First-principles data

Hg$_{2}$S$_{5}$Zn$_{3}$ [Imm2] by HSE06 → computed band-gap energy 1.62 eV
L12 CrPt$_{3}$, (1 1 1) surface, 8.9 Å thick layer by MVS → computed band-gap energy 0.00 eV
ScO2 [C2/m], (010) surface, 8.4 Å film by HSE06 → computed band-gap energy 4.11 eV
AgAlS$_{2}$ [Pna2$_{1}$], (0 1 0) surface, 15.7 Å thick layer by HISS → computed band-gap energy 3.76 eV; vs experimental value: bulk AgAlS2 (chalcopyrite, I-42d): band gap 3.13 eV
Cd$_{3}$Mg$_{2}$S$_{3}$Se$_{2}$ [Imm2] by HISS → computed band-gap energy 2.74 eV
Al$_{4}$NiPt$_{2}$ [R$\bar{3}$m], (10$\bar{1}$0) surface, 3.6 Å thick layer by HISS → computed band-gap energy 0.00 eV
HfSe$_{6}$Ta$_{2}$ [C2/m] by r2SCAN → computed band-gap energy 0.00 eV
AlNOZn [Pca2$_{1}$] by HSEsol → computed band-gap energy 3.56 eV